First-principles data

Crystal & Symmetry & Theory & Remark & ΔHf [eV per atom] \\
\hline
trigonal GaIn₅P₆ & P3m1, trigonal & DFT (r2SCAN) & doubtful: it includes the strain energy of another functional's geometry & -0.4 \\